- NaMgGa(SO4)3 (R3c): r²SCAN + spin-orbit coupling spin-orbit-induced spin splitting in the valence band 0.00 meV, magnitude of the conduction-band spin splitting 0.00 meV
- monoclinic InLaGeSe4 (P2_1): r²SCAN + spin-orbit coupling spin-orbit-induced spin splitting in the valence band 15 meV, coefficient α of the SOC-induced valence-band spin splitting 0.18 eV Å, magnitude of the conduction-band spin splitting 0.00 meV, conduction-band spin-splitting constant α 0.08 eV Å
- tetragonal cesium lead iodide dibromide (P4/mbm): r²SCAN + spin-orbit coupling spin-orbit-induced spin splitting in the valence band 0.00 meV, coefficient α of the SOC-induced valence-band spin splitting 0.00 eV Å, magnitude of the conduction-band spin splitting 0.00 meV, conduction-band spin-splitting constant α 0.00 eV Å
- Ba2CaWO6 (R-3): r²SCAN + spin-orbit coupling spin-orbit-induced spin splitting in the valence band 0.00 meV, coefficient α of the SOC-induced valence-band spin splitting 0.00 eV Å, magnitude of the conduction-band spin splitting 0.00 meV, conduction-band spin-splitting constant α 0.00 eV Å
- LiSc2SbO6 (R3): r²SCAN + spin-orbit coupling spin-orbit-induced spin splitting in the valence band 3 meV, magnitude of the conduction-band spin splitting 0.00 meV
- orthorhombic InSr11Sb9 (Iba2): r²SCAN + spin-orbit coupling spin-orbit-induced spin splitting in the valence band 0.00 meV, magnitude of the conduction-band spin splitting 6 meV, conduction-band spin-splitting constant α 0.10 eV Å
- rhombohedral BaTl2O2 (R-3m): r²SCAN + spin-orbit coupling spin-orbit-induced spin splitting in the valence band 0.00 meV, coefficient α of the SOC-induced valence-band spin splitting 0.00 eV Å, magnitude of the conduction-band spin splitting 0.00 meV, conduction-band spin-splitting constant α 0.00 eV Å
- triclinic C14H12MnNO3 (P-1): r²SCAN + spin-orbit coupling spin-orbit-induced spin splitting in the valence band 0.00 meV, coefficient α of the SOC-induced valence-band spin splitting 0.00 eV Å, magnitude of the conduction-band spin splitting 0.00 meV, conduction-band spin-splitting constant α 0.00 eV Å
- triclinic C14H15Cl2N3Zn (P-1): r²SCAN + spin-orbit coupling spin-orbit-induced spin splitting in the valence band 0.00 meV, coefficient α of the SOC-induced valence-band spin splitting 0.00 eV Å, magnitude of the conduction-band spin splitting 0.00 meV, conduction-band spin-splitting constant α 0.00 eV Å
- rhombohedral Pt2RbS3 (R-3m): r²SCAN + spin-orbit coupling spin-orbit-induced spin splitting in the valence band 0.00 meV, coefficient α of the SOC-induced valence-band spin splitting 0.00 eV Å, magnitude of the conduction-band spin splitting 0.00 meV, conduction-band spin-splitting constant α 0.00 eV Å
- K2In2Te3 (C2/m): r²SCAN + spin-orbit coupling spin-orbit-induced spin splitting in the valence band 0.00 meV, coefficient α of the SOC-induced valence-band spin splitting 0.00 eV Å, magnitude of the conduction-band spin splitting 0.00 meV, conduction-band spin-splitting constant α 0.00 eV Å
- β-OsP4 (P-1): r²SCAN + spin-orbit coupling spin-orbit-induced spin splitting in the valence band 0.00 meV, coefficient α of the SOC-induced valence-band spin splitting 0.00 eV Å, magnitude of the conduction-band spin splitting 0.00 meV, conduction-band spin-splitting constant α 0.00 eV Å
- monoclinic C19H17BrO2 (P2_1): r²SCAN + spin-orbit coupling spin-orbit-induced spin splitting in the valence band 1 meV, magnitude of the conduction-band spin splitting 0.00 meV
- LiBa2CuH6 (Fm-3m): r²SCAN + spin-orbit coupling spin-orbit-induced spin splitting in the valence band 0.00 meV, coefficient α of the SOC-induced valence-band spin splitting 0.00 eV Å, magnitude of the conduction-band spin splitting 0.00 meV, conduction-band spin-splitting constant α 0.00 eV Å
- orthorhombic InSbSe3 (Cmc2_1): r²SCAN + spin-orbit coupling spin-orbit-induced spin splitting in the valence band 74 meV, magnitude of the conduction-band spin splitting 86 meV
- tetragonal Mg2Rb2HF5 (P4/mmm): r²SCAN + spin-orbit coupling spin-orbit-induced spin splitting in the valence band 0.00 meV, coefficient α of the SOC-induced valence-band spin splitting 0.00 eV Å, magnitude of the conduction-band spin splitting 0.00 meV, conduction-band spin-splitting constant α 0.00 eV Å
- orthorhombic CaNaK2Cl5 (Cmc2_1): r²SCAN + spin-orbit coupling spin-orbit-induced spin splitting in the valence band 24 meV, coefficient α of the SOC-induced valence-band spin splitting 0.22 eV Å, magnitude of the conduction-band spin splitting 0.00 meV
- Rb3AuSn4 (Pmmn): r²SCAN + spin-orbit coupling spin-orbit-induced spin splitting in the valence band 0.00 meV, coefficient α of the SOC-induced valence-band spin splitting 0.00 eV Å, magnitude of the conduction-band spin splitting 0.00 meV, conduction-band spin-splitting constant α 0.00 eV Å
- monoclinic Ag2BaSiSe2S2 (C2): r²SCAN + spin-orbit coupling spin-orbit-induced spin splitting in the valence band 0.00 meV, coefficient α of the SOC-induced valence-band spin splitting 0.09 eV Å, magnitude of the conduction-band spin splitting 0.00 meV
- orthorhombic TiCa2O4 (Pnma): r²SCAN + spin-orbit coupling spin-orbit-induced spin splitting in the valence band 0.00 meV, coefficient α of the SOC-induced valence-band spin splitting 0.00 eV Å, magnitude of the conduction-band spin splitting 0.00 meV, conduction-band spin-splitting constant α 0.00 eV Å
- monoclinic C6H5Cl2NO (P2_1/c): r²SCAN + spin-orbit coupling spin-orbit-induced spin splitting in the valence band 0.00 meV, coefficient α of the SOC-induced valence-band spin splitting 0.00 eV Å, magnitude of the conduction-band spin splitting 0.00 meV, conduction-band spin-splitting constant α 0.00 eV Å
- Cs2Ag2ZrSe4 (C222): r²SCAN + spin-orbit coupling spin-orbit-induced spin splitting in the valence band 17 meV, coefficient α of the SOC-induced valence-band spin splitting 0.09 eV Å, magnitude of the conduction-band spin splitting 0.00 meV, conduction-band spin-splitting constant α 0.11 eV Å
- orthorhombic Al2Ba5As6 (Pbam): r²SCAN + spin-orbit coupling spin-orbit-induced spin splitting in the valence band 0.00 meV, coefficient α of the SOC-induced valence-band spin splitting 0.00 eV Å, magnitude of the conduction-band spin splitting 0.00 meV, conduction-band spin-splitting constant α 0.00 eV Å
- C14H32CaN10O16 (P-1): r²SCAN + spin-orbit coupling spin-orbit-induced spin splitting in the valence band 0.00 meV, coefficient α of the SOC-induced valence-band spin splitting 0.00 eV Å, magnitude of the conduction-band spin splitting 0.00 meV, conduction-band spin-splitting constant α 0.00 eV Å
- rhombohedral Sr2KAtO6 (R-3): r²SCAN + spin-orbit coupling spin-orbit-induced spin splitting in the valence band 0.00 meV, coefficient α of the SOC-induced valence-band spin splitting 0.00 eV Å, magnitude of the conduction-band spin splitting 0.00 meV, conduction-band spin-splitting constant α 0.00 eV Å
- AgAlTeS (I212121): r²SCAN + spin-orbit coupling spin-orbit-induced spin splitting in the valence band 0.00 meV, coefficient α of the SOC-induced valence-band spin splitting 0.18 eV Å, magnitude of the conduction-band spin splitting 0.00 meV
- tetragonal RuBa2O5 (I4mm): r²SCAN + spin-orbit coupling spin-orbit-induced spin splitting in the valence band 5 meV, coefficient α of the SOC-induced valence-band spin splitting 0.08 eV Å, magnitude of the conduction-band spin splitting 29 meV
- NaLiThF6 (P42nm): r²SCAN + spin-orbit coupling spin-orbit-induced spin splitting in the valence band 33 meV, coefficient α of the SOC-induced valence-band spin splitting 0.19 eV Å, magnitude of the conduction-band spin splitting 0.00 meV
- orthorhombic Cd2(C4O4)(OH)2 (Pbca): r²SCAN + spin-orbit coupling spin-orbit-induced spin splitting in the valence band 0.00 meV, coefficient α of the SOC-induced valence-band spin splitting 0.00 eV Å, magnitude of the conduction-band spin splitting 0.00 meV, conduction-band spin-splitting constant α 0.00 eV Å
- La2CdO4 (C2/m): r²SCAN + spin-orbit coupling spin-orbit-induced spin splitting in the valence band 0.00 meV, coefficient α of the SOC-induced valence-band spin splitting 0.00 eV Å, magnitude of the conduction-band spin splitting 0.00 meV, conduction-band spin-splitting constant α 0.00 eV Å
- triclinic C13H12CrO5 (P-1): r²SCAN + spin-orbit coupling spin-orbit-induced spin splitting in the valence band 0.00 meV, coefficient α of the SOC-induced valence-band spin splitting 0.00 eV Å, magnitude of the conduction-band spin splitting 0.00 meV, conduction-band spin-splitting constant α 0.00 eV Å
- tetragonal InPd2Hf2Sb (I-42d): r²SCAN + spin-orbit coupling spin-orbit-induced spin splitting in the valence band 45 meV, coefficient α of the SOC-induced valence-band spin splitting 0.08 eV Å, magnitude of the conduction-band spin splitting 0.00 meV, conduction-band spin-splitting constant α 0.06 eV Å